Simulation summary

When monoclinic KLiSi2O5 (P21, #4) is calculated with r2SCAN, the density is 2.57 g/cm³, the energy above competing phases is -16 meV/atom and the cohesive energy is 5.69 eV/atom.
We ran r2SCAN on YNi2Si3 (I4/mmm) and found that its energy of formation is -0.71 eV per atom.
We ran r2SCAN on Ge-doped GaSb (10^19.65 cm⁻³) grown at 520 °C with an anion share of 0 (remark: in holes, at the solubility limit) and found that its log10 of the doping limit per cm³ is 20.61.
We ran HSE06 on tetragonal ZnSiSb2 (I-42d, #122) and found that its computed band gap is 1.15 eV.